4H-SiC, substitutional F on the C site paired with substitutional Ti on the Si site (F_C–Ti_Si), 4H polytype, charge 0, spin 1/2, on the hexagonal site of Si and the quasi-cubic site of C, about Cs symmetry, nucleus: Si with 4 C at 1.86 to 1.91 Å, 3.09 Å from the atom with the most spin, mean of 2 alike by HSE06 (remark: the isotropic part lacks core polarization) → ²⁹Si principal hyperfine coupling constant (smallest in magnitude) -6.94 MHz, ²⁹Si A-tensor principal component of second-largest magnitude -7.78 MHz, largest-magnitude principal value of the ²⁹Si hyperfine tensor -8.18 MHz
diamond cubic Si, substitutional Zn dopant paired with an interstitial Cr atom (Zn_Si–Crᵢ), charge -1, spin 5/2, about C3v symmetry, nucleus: Si with 4 Si at 2.36 Å, 4.53 Å from the atom with the most spin, mean of 3 alike by HSE06 (remark: the isotropic part lacks core polarization) → ²⁹Si principal hyperfine coupling constant (smallest in magnitude) -3.16 MHz, ²⁹Si A-tensor principal component of second-largest magnitude -3.33 MHz, largest-magnitude principal value of the ²⁹Si hyperfine tensor -3.77 MHz